Relaxed structures from a DFT study of Hf on Si's site near the interface of Hf0.5Zr0.5O2/SiO2 on Si(001)

They can include metastable forms and reference structures, such as a clean host or a free molecule. Learned potentials proposed many of the starting structures, and made any amorphous part.

A periodic cell (H4Hf18O130Si121Zr16), relaxed in r2SCAN:
289
Lattice="10.8885 0 0 0 10.8885 0 1.0861 -0.355 38.0228" pbc="T T T"
O 2.869 2.693 0.153
O 8.338 8.073 0.227
Si 4.036 3.831 0.294
Si 9.471 9.24 0.28
Si 1.597 1.704 0.414
Si 2.017 7.019 0.373
Si 4.127 9.352 0.43
Si 7.217 6.934 0.516
Si 7.521 1.771 0.561
Si 9.199 3.548 0.609
Si 2.841 0.018 1.615
Si 0.263 8.118 1.551
Si 8.493 -0.007 1.721
Si 5.69 2.753 1.656
Si 3.037 5.433 1.73
Si 8.329 5.347 1.814
Si 5.652 8.16 1.763
Si 0.117 2.73 1.864
Si 4.294 1.34 2.98
Si 9.813 6.756 3.009
Si 1.556 9.493 3.011
Si 1.582 4.118 3.084
Si 4.362 6.763 3.142
Si 7.058 9.537 3.063
Si 9.803 1.256 3.204
Si 6.95 4.061 3.174
Si 5.654 -0.01 4.398
Si 2.956 2.698 4.388
Si 2.939 8.149 4.404
Si 8.434 8.127 4.383
Si 8.375 2.664 4.459
Si 0.241 5.45 4.457
Si 5.671 5.427 4.55
Si 0.282 10.797 4.506
Si 1.639 1.327 5.804
Si 7.012 1.316 5.803
Si 4.283 4.035 5.82
Si 9.767 4.046 5.795
Si 1.601 6.798 5.803
Si 7.092 6.793 5.821
Si 4.319 9.499 5.783
Si 9.768 9.451 5.815
Si 8.396 -0.052 7.137
Si 2.987 -0.027 7.181
Si 0.251 2.682 7.155
Si 5.671 2.685 7.16
Si 2.946 5.423 7.159
Si 8.429 5.405 7.185
Si 0.242 8.111 7.186
Si 5.7 8.147 7.16
Si 9.758 1.307 8.5
Si 7.041 4.031 8.521
Si 1.605 4.06 8.523
Si 4.338 6.757 8.515
Si 1.613 9.475 8.523
Si 7.069 9.495 8.537
Si 4.354 1.331 8.551
Si 9.788 6.754 8.565
Si 11.103 -0.075 9.856
Si 5.736 -0.021 9.902
Si 3 2.729 9.877
Si 8.39 2.652 9.877
Si 5.695 5.394 9.889
Si 11.144 5.387 9.918
Si 2.998 8.127 9.883
Si 8.416 8.123 9.912
Si 1.609 1.315 11.114
Si 9.732 4.016 11.227
Si 4.399 9.484 11.23
Si 7.077 1.308 11.326
Si 4.374 4.05 11.309
Si 1.643 6.761 11.251
Si 7.041 6.755 11.257
Si 9.762 9.481 11.302
Si 3.01 0.019 12.454
Si 11.106 2.586 12.474
Si 8.39 5.388 12.609
Si 3.028 5.459 12.646
Si 11.17 8.111 12.614
Si 8.387 -0.093 12.732
Si 5.736 2.681 12.709
Si 5.742 8.138 12.657
Si 1.591 3.968 13.736
Si 1.727 9.526 13.816
Si 4.338 1.248 13.971
Si 9.839 1.253 13.989
Si 9.798 6.735 13.95
Si 7.085 4.06 14.098
Si 4.336 6.87 14.079
Si 7.076 9.42 14.194
Si 2.668 2.437 15.099
Si 11.013 5.115 15.102
Si 0.609 0.097 15.233
Si 8.805 2.901 15.267
Si 3.375 8.719 15.275
Si 5.177 10.35 15.286
Si 5.939 5.739 15.355
Si 8.344 7.784 15.488
O 1.62 1.307 15.66
O 9.931 4.019 15.732
O 7.156 6.722 15.862
H 0.936 5.752 16.166
O 3.076 3.267 16.433
O 8.299 2.135 16.622
H 5.444 -0.104 16.687
O 5.111 5.385 16.715
O 11.286 10.171 16.672
O 2.615 8.614 16.781
O 9.132 8.078 16.923
Si 1.395 9.309 17.611
O 6.623 3.642 17.839
Si 2.662 3.293 17.994
O 10.126 5.864 17.967
Si 7.94 2.737 18.087
Si 5.385 4.643 18.12
O 1.167 3.953 18.184
Si 9.901 7.447 18.212
O 0.56 8.088 18.364
O 2.695 1.787 18.566
O 9.325 3.446 18.609
O 3.937 4.085 18.637
Si 10.588 4.483 18.715
O 2.015 10.131 18.871
O 7.41 1.611 19.085
O 5.946 5.633 19.257
Si 2.096 0.722 19.613
O 9.091 7.749 19.586
O 0.583 1.229 19.92
O 6.649 10.126 19.96
Si 7.519 0.564 20.306
O 10.787 4.893 20.257
O 4.215 8.317 20.342
O 9.122 0.273 20.409
Hf 2.517 7.461 20.425
Si 6.331 5.321 20.806
O 2.945 0.606 20.959
O 2.996 5.673 20.972
Si 10.36 1.055 21.066
O 7.774 4.64 21.067
Si 9.211 8.065 21.194
Hf 5.865 8.908 21.269
O 5.194 4.324 21.409
O 6.304 6.799 21.478
O 10.526 8.877 21.489
O 7.062 1.143 21.727
O 10.009 2.469 21.85
Zr 9.664 4.539 21.84
Si 3.7 4.576 21.945
O 7.878 8.68 21.935
O 9.303 6.661 22.061
O 1.937 8.047 22.051
O 2.822 3.236 22.158
O 10.924 0.295 22.379
O 5.166 10.26 22.631
Hf 3.173 1.155 22.863
O 11.265 4.906 23.132
Zr 0.751 9.298 23.149
Zr 7.546 6.801 23.321
O 3.63 5.055 23.543
O 2.565 10.129 23.456
Hf 6.496 0.882 23.614
O 4.883 2.034 23.614
O 1.54 1.923 23.709
O 6.411 5.187 23.752
O 8.822 4.936 23.924
O 5.807 7.779 23.921
Hf 10.393 1.634 23.97
O 8.341 2.039 24.002
Hf 1.857 3.95 24.125
O 3.381 7.522 24.426
Zr 4.346 9.327 24.401
O 11.465 7.89 24.628
O 10.626 -0.151 24.793
Zr 10.396 6.082 24.78
O 8.712 7.542 24.814
Hf 4.907 6.09 24.865
O 6.264 10.191 24.946
Zr 7.42 3.709 24.951
O 10.957 3.205 25.238
O 3.726 0.459 25.276
O 1.368 5.572 25.505
O 6.516 1.741 25.611
O 2.697 3.153 25.843
O 5.509 4.156 25.76
Zr 4.548 2.336 26.049
Hf 2.159 7.42 26.042
O 6.635 6.388 26.271
O 3.766 8.912 26.409
O 3.763 6.047 26.565
O 8.62 9.807 26.584
O 9.757 6.079 26.661
Zr 6.789 -0.218 26.845
Hf 8.262 7.647 26.819
Hf 10.501 10.565 26.829
O 1.426 0.928 26.938
O 7.914 3.813 26.879
O 1.203 9.21 26.936
O 9.903 1.602 27.063
Hf 0.879 2.854 27.122
Zr 2.985 10.58 27.129
O 4.786 0.796 27.521
O 6.544 8.813 27.669
Zr 6.394 4.987 27.772
O 4.958 3.386 28.092
O 10.356 4.015 28.245
O 1.872 6.987 28.15
O 9.862 7.954 28.174
O 7.337 1.141 28.257
Hf 8.829 2.607 28.426
O 2.25 3.789 28.357
Zr 3.232 5.578 28.528
O 7.917 6.19 28.537
Hf 9.853 5.922 28.847
O 5.145 6.366 28.914
O 10.534 10.416 28.919
Zr 11.606 8.579 29.079
O 2.644 9.805 29.081
Zr 5.641 1.845 29.272
O 7.203 3.51 29.439
O 0.849 1.933 29.452
Hf 5.751 8.29 29.465
O 5.433 10.457 29.772
O 3.719 1.525 29.948
O 11.019 6.945 30.217
O 9.186 1.959 30.326
Hf 2.322 2.966 30.266
O 2.943 5.055 30.447
O 7.328 8.128 30.501
Hf 3.637 10.396 30.646
Zr 10.82 0.551 30.662
O 9.468 4.725 30.809
O 4.382 8.462 30.97
O 11.606 9.395 31.005
O 5.756 2.602 31.315
Zr 7.84 3.298 31.46
O 1.937 0.871 31.682
O 0.987 3.73 31.678
Si 10.511 4.529 32.02
Si 7.652 8.424 32.055
O 3.394 3.341 32.217
O 7.049 5.01 32.18
Hf 11.092 7.876 32.243
O 2.339 7.226 32.326
O 7.425 9.993 32.345
O 9.821 0.215 32.397
O 9.107 7.866 32.354
Zr 2.445 5.187 32.536
Si 4.77 2.619 32.611
O 7.691 1.747 32.699
O 11.159 5.823 32.726
O 3.176 9.846 32.782
O 6.444 7.65 32.915
Si 8.33 0.3 32.994
O 4.253 1.105 32.959
Hf 4.009 7.955 33.033
Si 2.72 0.49 33.073
O 9.726 3.595 33.134
O 4.694 5.965 33.057
Si 6.338 5.986 33.217
O 5.395 3.33 33.943
O 11.167 8.724 34.041
O 1.912 0.787 34.404
O 2.392 5.216 34.506
O 8.168 0.084 34.613
O 7.148 5.857 34.63
Si 9.951 3.441 34.79
O 3.366 7.637 34.902
O 11.474 2.883 35.153
O 8.759 2.512 35.33
O 3.452 2.561 35.432
O 9.61 4.912 35.36
O 9.231 7.47 35.365
Si 1.927 1.964 35.529
Si 5.078 2.82 35.472
Si 2.411 6.467 35.531
Si 10.73 8.139 35.468
Si 7.771 1.257 35.646
O 6.162 1.596 35.64
Si 8.463 6.059 35.574
O 11.793 6.98 35.85
O 5.413 3.827 36.717
O 10.793 9.225 36.711
O 1.85 1.271 36.998
O 2.865 5.887 36.987
O 8.151 0.782 37.138
O 7.868 5.969 37.087
H 5.872 9.567 37.247
H 10.773 3.628 37.307
O 4.136 7.858 37.974

A periodic cell (H4Hf18O130Si121Zr16), relaxed in r2SCAN:
289
Lattice="10.8885 0 0 0 10.8885 0 1.0861 -0.355 38.0228" pbc="T T T"
O 2.872 2.745 0.126
O 8.343 8.125 0.184
Si 9.482 9.287 0.24
Si 4.05 3.875 0.262
Si 1.611 1.747 0.408
Si 2.033 7.072 0.363
Si 4.136 9.407 0.401
Si 7.227 6.984 0.489
Si 7.535 1.821 0.556
Si 9.214 3.603 0.587
Si 0.275 8.18 1.526
Si 2.863 0.075 1.6
Si 5.704 2.815 1.637
Si 8.52 0.046 1.7
Si 3.064 5.489 1.706
Si 5.668 8.222 1.733
Si 0.134 2.794 1.843
Si 8.348 5.409 1.789
Si 4.309 1.407 2.963
Si 9.825 6.825 2.987
Si 1.568 9.559 2.988
Si 7.073 9.602 3.036
Si 6.964 4.131 3.149
Si 1.599 4.187 3.06
Si 4.381 6.83 3.118
Si 9.82 1.322 3.183
Si 5.675 0.063 4.374
Si 8.391 2.739 4.433
Si 2.973 2.773 4.368
Si 0.261 5.526 4.433
Si 2.957 8.222 4.377
Si 8.45 8.202 4.362
Si 0.303 -0.016 4.484
Si 5.692 5.503 4.527
Si 1.655 1.408 5.784
Si 7.028 1.398 5.779
Si 4.299 4.117 5.797
Si 9.78 4.127 5.768
Si 1.618 6.881 5.778
Si 7.107 6.873 5.8
Si 9.785 9.535 5.791
Si 4.334 9.578 5.756
Si 8.418 0.04 7.112
Si 0.268 2.77 7.13
Si 5.689 2.771 7.137
Si 2.966 5.515 7.134
Si 5.717 8.235 7.135
Si 3.007 0.058 7.156
Si 8.448 5.491 7.161
Si 0.262 8.201 7.161
Si 4.37 1.421 8.526
Si 9.774 1.405 8.48
Si 7.056 4.125 8.499
Si 1.618 4.159 8.491
Si 9.804 6.849 8.538
Si 4.354 6.854 8.495
Si 1.631 9.569 8.501
Si 7.088 9.591 8.505
Si 11.121 0.025 9.832
Si 3.015 2.834 9.839
Si 5.761 0.075 9.872
Si 8.409 2.758 9.86
Si 5.716 5.496 9.867
Si 11.162 5.49 9.892
Si 3.018 8.229 9.867
Si 8.435 8.226 9.88
Si 1.622 1.433 11.078
Si 9.745 4.139 11.21
Si 1.654 6.866 11.229
Si 7.065 6.866 11.231
Si 4.431 9.587 11.208
Si 7.093 1.409 11.3
Si 4.383 4.155 11.277
Si 9.776 9.583 11.276
Si 3.048 0.153 12.399
Si 11.119 2.705 12.445
Si 8.418 5.528 12.603
Si 3.039 5.564 12.619
Si 5.772 8.236 12.645
Si 11.184 8.223 12.594
Si 8.406 0.012 12.709
Si 5.75 2.793 12.67
Si 1.595 4.085 13.716
Si 1.755 9.667 13.733
Si 4.354 1.377 13.943
Si 9.847 1.38 13.957
Si 9.822 6.872 13.978
Si 7.085 4.187 14.05
Si 4.347 6.967 14.054
Si 7.104 9.53 14.183
Si 2.688 2.572 15.083
Si 11.018 5.217 15.101
Si 0.639 0.232 15.157
Si 8.782 3.027 15.225
Si 3.392 8.843 15.187
Si 5.192 10.467 15.234
Si 5.941 5.84 15.351
Si 8.352 7.906 15.538
O 1.644 1.434 15.634
O 9.92 4.122 15.714
O 7.158 6.83 15.809
H 0.938 5.824 16.181
O 3.091 3.426 16.409
O 11.275 10.254 16.53
H 5.437 -0.003 16.644
O 8.179 2.295 16.56
O 2.638 8.739 16.663
O 5.202 5.509 16.767
O 9.01 8.138 17.044
Si 1.406 9.408 17.493
Si 2.665 3.454 17.969
O 6.561 3.714 18.033
O 10.122 5.94 17.994
Si 7.896 2.805 18.069
O 1.134 4.014 18.154
Si 5.365 4.79 18.194
Si 9.968 7.537 18.23
O 0.533 8.227 18.154
O 2.813 1.964 18.553
O 9.278 3.52 18.568
O 3.878 4.308 18.643
O 2.012 10.348 18.65
Si 10.563 4.537 18.688
O 7.489 1.595 19.031
O 5.896 5.753 19.398
Si 2.163 0.831 19.488
O 9.406 7.792 19.746
O 0.679 1.414 19.856
O 6.816 10.078 19.878
Si 7.648 0.534 20.232
O 10.689 4.813 20.268
O 9.266 0.311 20.353
O 3.977 8.435 20.647
O 3.022 0.587 20.826
Si 10.505 1.095 21.006
Si 6.074 5.356 20.965
Hf 5.827 8.845 21.052
Si 9.219 7.941 21.343
O 5.145 4.077 21.378
O 7.623 5.066 21.398
O 2.931 5.516 21.354
O 7.149 1.08 21.666
O 7.609 8.01 21.668
O 5.579 6.664 21.815
O 1.155 7.915 21.815
O 10.017 2.413 21.887
Zr 9.661 4.505 21.867
Hf 2.974 7.373 21.939
Si 3.688 4.285 22.055
O 9.757 9.202 22.143
O 11.268 0.337 22.239
O 2.737 3.001 22.176
O 9.547 6.62 22.289
O 5.416 10.025 22.587
Hf 3.036 0.932 22.762
O 11.234 4.708 23.146
Zr 11.461 9.269 23.151
O 2.697 9.738 23.165
Zr 7.463 6.559 23.273
Hf 6.561 0.761 23.529
O 4.811 1.755 23.548
O 3.707 4.644 23.707
Hf 10.406 1.571 23.935
O 1.589 1.751 23.868
O 6.373 4.928 23.852
O 8.365 1.922 24.005
O 8.791 4.802 23.951
O 3.376 7.299 24.044
Hf 1.816 3.789 24.204
O 5.881 7.573 24.251
Zr 4.451 9.17 24.358
O 11.463 7.826 24.647
O 10.583 -0.227 24.742
Zr 10.351 6.033 24.689
O 8.626 7.391 24.774
O 6.251 10.13 24.937
Hf 4.938 5.874 24.953
O 3.62 0.196 25.143
Zr 7.441 3.568 25.059
O 10.926 3.04 25.284
O 1.333 5.47 25.427
O 6.52 1.635 25.527
Zr 4.479 2.128 25.73
O 2.669 3.016 25.934
O 5.477 3.945 25.932
Hf 2.11 7.288 26.022
O 3.698 8.708 26.237
O 6.65 6.18 26.355
O 3.693 5.979 26.518
O 8.604 9.712 26.537
O 9.736 5.976 26.598
Hf 8.236 7.517 26.772
Hf 10.49 10.432 26.814
Zr 6.83 10.607 26.826
O 1.415 0.769 26.924
O 1.211 9.101 26.897
O 7.915 3.692 26.969
Zr 2.968 10.438 27.039
O 9.879 1.448 27.109
Hf 0.871 2.702 27.189
O 4.661 0.881 27.391
O 6.503 8.757 27.605
Zr 6.436 4.899 27.937
O 1.817 6.84 28.063
O 9.891 7.878 28.079
O 7.243 1.111 28.24
O 10.339 3.902 28.232
O 2.182 3.733 28.374
Hf 8.835 2.489 28.46
O 4.838 3.644 28.517
Zr 3.29 5.452 28.535
O 7.97 6.133 28.59
Hf 9.904 5.84 28.787
O 5.14 6.391 28.895
O 10.544 10.309 28.901
Zr 11.626 8.477 29.036
O 2.673 9.672 28.997
Zr 5.556 1.874 29.252
O 0.852 1.841 29.423
Hf 5.741 8.297 29.442
O 7.241 3.433 29.475
O 5.353 10.418 29.663
O 3.682 1.461 29.953
O 11.01 6.887 30.182
O 9.196 1.838 30.349
Hf 2.303 2.927 30.263
O 2.843 5.064 30.435
O 7.339 8.17 30.455
Hf 3.578 10.325 30.601
Zr 10.829 0.453 30.657
O 9.499 4.631 30.79
O 4.392 8.443 30.969
O 11.685 9.324 30.966
O 5.791 2.475 31.317
Zr 7.867 3.22 31.487
O 1.92 0.819 31.676
O 1.001 3.64 31.715
Si 10.53 4.467 32.012
Si 7.665 8.387 32.022
O 3.451 3.333 32.142
O 7.039 4.935 32.159
Hf 11.11 7.824 32.218
O 2.355 7.183 32.323
O 9.122 7.821 32.297
O 9.838 0.103 32.391
O 7.425 9.939 32.387
Zr 2.467 5.146 32.548
Si 4.784 2.565 32.594
O 7.741 1.687 32.733
O 11.18 5.775 32.692
O 3.17 9.806 32.766
O 6.458 7.586 32.856
Si 8.358 0.23 33.022
O 4.228 1.079 32.974
O 4.698 5.924 33.049
Hf 4.022 7.923 33.023
Si 2.709 0.444 33.069
O 9.721 3.567 33.136
Si 6.345 5.932 33.191
O 5.407 3.293 33.915
O 11.177 8.693 33.998
O 1.903 0.758 34.399
O 2.394 5.206 34.515
O 8.208 0.046 34.645
O 7.166 5.829 34.6
Si 9.956 3.425 34.794
O 3.377 7.626 34.888
O 11.483 2.867 35.138
O 8.763 2.499 35.33
O 9.618 4.902 35.349
O 9.24 7.463 35.324
O 3.46 2.542 35.402
Si 10.736 8.138 35.439
Si 1.934 1.945 35.517
Si 5.088 2.798 35.452
Si 2.416 6.467 35.53
O 6.171 1.571 35.621
Si 8.473 6.054 35.554
Si 7.782 1.238 35.65
O 11.797 6.983 35.836
O 5.429 3.829 36.673
O 10.801 9.246 36.66
O 1.863 1.274 36.993
O 2.877 5.914 36.989
O 7.875 5.997 37.065
O 8.151 0.796 37.151
H 5.871 9.622 37.213
H 10.789 3.677 37.283
O 4.144 7.913 37.944

A periodic cell (H4Hf18O130Si121Zr16), relaxed in r2SCAN:
289
Lattice="10.8885 0 0 0 10.8885 0 1.0861 -0.355 38.0228" pbc="T T T"
O 2.86 2.719 0.134
O 8.326 8.098 0.206
Si 4.033 3.851 0.29
Si 9.465 9.259 0.277
Si 1.596 1.724 0.413
Si 2.01 7.037 0.378
Si 4.112 9.373 0.417
Si 7.212 6.955 0.51
Si 7.517 1.792 0.564
Si 9.191 3.57 0.601
Si 0.252 8.137 1.547
Si 2.834 0.041 1.609
Si 5.681 2.774 1.65
Si 8.487 0.013 1.717
Si 3.033 5.454 1.727
Si 5.641 8.183 1.747
Si 8.322 5.371 1.807
Si 0.109 2.755 1.853
Si 4.281 1.366 2.974
Si 9.799 6.782 3.004
Si 1.542 9.52 3.001
Si 1.569 4.145 3.075
Si 4.352 6.792 3.134
Si 7.042 9.562 3.051
Si 9.793 1.284 3.196
Si 6.937 4.088 3.163
Si 5.639 0.016 4.387
Si 2.94 2.726 4.378
Si 8.36 2.693 4.447
Si 0.227 5.477 4.449
Si 2.924 8.178 4.392
Si 8.415 8.155 4.373
Si 5.657 5.455 4.538
Si 0.268 10.826 4.495
Si 6.993 1.348 5.789
Si 1.62 1.359 5.793
Si 4.264 4.067 5.806
Si 9.746 4.078 5.783
Si 1.582 6.832 5.79
Si 7.071 6.824 5.809
Si 4.298 9.531 5.77
Si 9.748 9.485 5.8
Si 8.375 -0.019 7.122
Si 0.229 2.714 7.14
Si 5.65 2.717 7.145
Si 2.925 5.457 7.143
Si 5.677 8.178 7.145
Si 2.965 0.006 7.167
Si 8.406 5.437 7.171
Si 0.219 8.146 7.171
Si 9.732 1.345 8.484
Si 4.329 1.367 8.533
Si 1.578 4.099 8.504
Si 7.015 4.068 8.507
Si 4.311 6.793 8.5
Si 9.76 6.793 8.547
Si 1.585 9.514 8.507
Si 7.044 9.53 8.517
Si 11.073 -0.036 9.84
Si 5.71 0.014 9.878
Si 8.365 2.692 9.861
Si 2.972 2.769 9.853
Si 5.666 5.431 9.873
Si 11.113 5.427 9.897
Si 2.967 8.164 9.864
Si 8.385 8.159 9.894
Si 1.578 1.363 11.089
Si 9.702 4.065 11.212
Si 1.604 6.804 11.228
Si 7.008 6.794 11.242
Si 4.37 9.522 11.204
Si 7.046 1.346 11.3
Si 4.338 4.091 11.289
Si 9.727 9.52 11.282
Si 2.982 0.065 12.416
Si 11.079 2.638 12.454
Si 8.356 5.433 12.6
Si 2.985 5.502 12.62
Si 5.7 8.173 12.638
Si 11.132 8.155 12.594
Si 8.351 -0.052 12.709
Si 5.702 2.716 12.677
Si 1.555 4.022 13.729
Si 1.69 9.586 13.77
Si 4.301 1.291 13.938
Si 9.756 6.791 13.945
Si 9.804 1.304 13.952
Si 7.036 4.093 14.072
Si 4.275 6.915 14.054
Si 7.026 9.467 14.165
Si 2.65 2.492 15.079
Si 10.964 5.162 15.091
Si 0.578 0.162 15.189
Si 8.759 2.936 15.24
Si 3.31 8.768 15.246
Si 5.869 5.767 15.318
Si 5.125 10.39 15.254
Si 8.27 7.833 15.468
O 1.588 1.372 15.622
O 9.877 4.061 15.709
O 7.088 6.754 15.781
H 0.877 5.797 16.16
O 3.093 3.284 16.425
O 8.252 2.152 16.588
O 11.231 10.24 16.598
H 5.4 -0.058 16.652
O 5.091 5.444 16.713
O 2.538 8.671 16.721
O 8.955 8.102 16.944
Si 1.325 9.365 17.573
O 6.572 3.655 17.806
Si 2.64 3.361 17.976
O 10.065 5.915 17.966
Si 7.898 2.762 18.05
O 1.121 3.982 18.083
Si 5.359 4.683 18.105
Si 9.827 7.506 18.188
O 11.273 8.229 18.237
O 2.693 1.896 18.636
O 9.277 3.486 18.555
O 3.911 4.153 18.626
Si 10.558 4.515 18.641
O 1.976 10.265 18.748
O 7.379 1.653 19.086
O 5.975 5.621 19.272
Si 2.072 0.76 19.589
O 9.052 7.753 19.615
O 11.451 1.279 19.931
O 6.591 10.191 20.048
O 10.79 4.813 20.206
Si 7.479 0.641 20.335
O 9.08 0.355 20.466
Si 6.361 5.286 20.806
O 2.91 0.596 20.958
O 3.079 5.459 21.036
Si 10.365 1.084 21.085
O 7.842 4.73 21.126
Si 9.224 8.076 21.201
O 4.04 8.365 21.248
O 5.337 4.137 21.387
Hf 5.885 8.946 21.386
O 6.208 6.731 21.543
O 10.357 9.1 21.54
O 7.034 1.239 21.761
Zr 9.761 4.558 21.809
O 10.025 2.486 21.91
Si 3.834 4.345 21.902
O 7.844 8.58 21.984
O 9.414 6.693 22.102
Hf 3.04 7.032 22.23
O 2.937 3.07 22.256
O 1.276 7.605 22.318
O 10.996 0.355 22.395
O 5.204 10.382 22.72
Hf 3.214 1.019 22.868
O 11.347 4.834 23.143
Zr 11.517 9.292 23.184
Zr 7.604 6.726 23.276
O 3.709 5.091 23.448
O 2.57 9.941 23.378
Hf 6.539 0.919 23.657
O 4.895 2.032 23.747
O 1.618 1.831 23.795
O 6.457 5.128 23.796
O 8.879 4.933 23.937
Hf 10.44 1.633 23.972
O 8.394 2.043 24.049
O 5.833 7.744 23.964
Hf 1.916 3.863 24.144
O 3.38 7.455 24.296
Zr 4.408 9.334 24.421
O 10.609 -0.17 24.802
Zr 10.46 6.089 24.757
O 8.7 7.508 24.806
O 11.434 7.94 24.821
Hf 5.022 6.047 24.948
Zr 7.51 3.704 24.989
O 6.309 10.186 24.976
O 3.731 0.357 25.246
O 11.035 3.181 25.263
O 1.441 5.566 25.451
O 6.592 1.725 25.669
O 5.567 4.128 25.815
O 2.767 3.139 25.876
Zr 4.603 2.293 26.02
Hf 2.16 7.401 26.073
O 6.666 6.357 26.312
O 3.771 8.831 26.351
O 3.785 6.044 26.555
O 9.801 6.048 26.637
O 8.666 9.775 26.607
Hf 8.311 7.618 26.812
Hf 10.543 10.532 26.842
Zr 6.852 -0.232 26.872
O 1.488 0.89 26.942
O 7.979 3.798 26.922
O 1.265 9.204 26.993
O 9.957 1.569 27.091
Zr 3.02 10.529 27.133
Hf 0.929 2.814 27.154
O 4.814 0.771 27.503
O 6.568 8.793 27.668
Zr 6.457 4.941 27.834
O 4.991 3.388 28.146
O 1.883 6.931 28.133
O 9.925 7.93 28.154
O 7.381 1.125 28.292
O 10.412 3.99 28.25
O 2.295 3.761 28.368
Hf 8.886 2.582 28.455
Zr 3.282 5.539 28.532
O 7.98 6.176 28.55
Hf 9.915 5.904 28.838
O 5.186 6.344 28.919
O 10.57 10.392 28.936
Zr 11.649 8.562 29.099
O 2.712 9.757 29.087
Zr 5.674 1.831 29.287
O 0.889 1.909 29.447
O 7.256 3.498 29.456
Hf 5.79 8.274 29.472
O 5.474 10.443 29.773
O 3.753 1.502 29.952
O 11.058 6.932 30.221
Hf 2.356 2.946 30.279
O 9.238 1.945 30.351
O 2.965 5.048 30.445
O 7.369 8.118 30.5
Zr 10.859 0.531 30.681
Hf 3.684 10.378 30.657
O 9.508 4.713 30.8
O 4.428 8.449 30.981
O 11.651 9.382 31.018
O 5.792 2.588 31.317
Zr 7.881 3.288 31.482
O 1.968 0.863 31.683
O 1.018 3.711 31.684
Si 10.545 4.518 32.017
Si 7.686 8.407 32.058
O 3.43 3.333 32.209
O 7.073 5 32.172
O 2.373 7.216 32.33
Hf 11.125 7.863 32.258
O 9.85 0.193 32.406
O 9.14 7.847 32.352
O 7.457 9.974 32.351
Zr 2.479 5.177 32.548
Si 4.803 2.609 32.613
O 7.72 1.727 32.698
O 11.194 5.81 32.725
O 3.207 9.836 32.783
O 6.473 7.634 32.911
Si 8.357 0.281 33.005
O 4.282 1.093 32.953
Hf 4.039 7.945 33.047
Si 2.749 0.48 33.077
O 9.74 3.592 33.124
O 4.718 5.953 33.056
Si 6.363 5.971 33.216
O 5.421 3.327 33.94
O 11.188 8.726 34.041
O 1.933 0.78 34.4
O 2.415 5.215 34.51
O 8.185 0.075 34.621
O 7.171 5.843 34.625
Si 9.966 3.438 34.787
O 3.388 7.63 34.905
O 11.491 2.879 35.132
O 8.77 2.509 35.313
O 9.628 4.91 35.349
O 9.248 7.468 35.35
O 3.467 2.56 35.412
Si 1.942 1.963 35.523
Si 5.093 2.821 35.472
Si 2.426 6.465 35.54
Si 10.743 8.144 35.469
Si 7.783 1.255 35.647
O 6.174 1.593 35.632
Si 8.482 6.057 35.574
O 11.807 6.982 35.839
O 5.423 3.834 36.707
O 10.802 9.233 36.703
O 1.857 1.278 36.99
O 2.869 5.89 36.994
O 8.16 0.792 37.138
O 7.88 5.975 37.079
H 5.85 9.587 37.229
H 10.757 3.641 37.293
O 4.118 7.881 37.961
